MgCu$_{2}$SiSe$_{3}$Te (space group Cm, no. 8), (010)-oriented surface, t$_{film}$ = 4.1 Å / PBEsol+U / electron affinity χ 3.81 eV